First-principles data

Task: estimate the r2SCAN meta-GGA result for InGa5Al2N2P6 (space group Cm, #8).
Answer: mixing enthalpy with respect to R3m Ga3AlNP3 and R3m In3AlNP3 28.22 meV per atom

Q: What does SOGGA give for In2GaAlNP3 (space group Cm, #8) (remark: doubtful: it includes the strain energy of another functional's geometry)?
A: The mixing enthalpy with respect to R3m Ga3AlNP3 and R3m In3AlNP3 is -45.34 meV per atom.